Computed values

W occupying the Al sublattice at the Σ9 (221)[1-10] symmetric tilt boundary of CsCl-structured RuAl, with 1.25 solute atoms per square nanometre
functional: r2SCAN meta-GGA
remark: the solute's site lies off the boundary plane
shortest W-Ru distance: 2.50 Å
shortest W-Al distance: 2.83 Å
Bader charge of the W solute: 0.80 e
expansion normal to the boundary, relative to the clean one: 0.04 Å